At the PBEsol+DMFT level, InNb<sub>3</sub> (space group P4/mmm) shows a long-time d-shell moment in the paramagnet (maximum over sites) of 0.070 μB, a highest instantaneous on-site magnetic moment of the d electrons of 1.759 μB and a m*/m<sub>band</sub> of 1.104.